Calculated properties

r2SCAN+rVV10 gives a single Hf adatom at a square-microfacet (A-type) step on the Al(111) surface (remark: the adatom is metastable, as it's lower once it enters or rearranges the surface) a distance to the nearest Al atom (at the step's foot) of 2.67 Å and a magnitude of its Hirshfeld spin moment (at the step's foot) of 0.00 μB.